Crystal & Symmetry & System & Theory & Remark & Result \\
\hline
Ni1 O2 Pt1 (11$\bar{2}$0) & R$\bar{3}$m, no. 166 & 5.7 Å film & DFT-PBEsol & not the ground state & vacuum work function 5.03 eV \\
Ge2 In3 Mg3 Ni1 & P$\bar{6}$2m, no. 189 & - & DFT-PBEsol & - & volume 19.6 A^3/atom \\
Ir6 Nb7 (10$\bar{1}$1) & R$\bar{3}$m, no. 166 & 4.5 Å film & DFT-PBEsol & - & mean density of states in a window of roughly ±0.2 eV centred on E$_{F}$ 1.449 states/eV per atom \\
P1 Te1 Y2 & R3m, no. 160 & S$_{\mathrm{P}}$, 25% S & LDA (VWN) & - & mean density of states in a window of roughly ±0.4 eV centred on E$_{F}$ 0.427 states/eV per atom \\